Computed values

At the PW91 level, monoclinic Ag1 F1 Li1 in #10 (m/n superlattice, m = 1, n = 1) shows a density of states within about 0.4 eV of the Fermi energy of 0.092 states/eV per atom.

In experiments on Pt (Fm-3m), the plasma energy is 5.1 eV. At the r2SCAN level, fcc Pt shows a direction-averaged ω_p of 8.813 eV and a direction-averaged resistivity scaling figure of merit (ρ_0λ) of 3.609 10⁻¹⁶ Ω m².